DFT results

BaYSb (P4/nmm); GGA-PBEsol; calculated density: 5.582 g/cc; mean nearest-neighbour distance: 3.304 Å; cell parameter a: 4.748 Å; length of lattice vector c: 9.184 Å; mean Y-site bond distance (CN = 8): 3.274 Å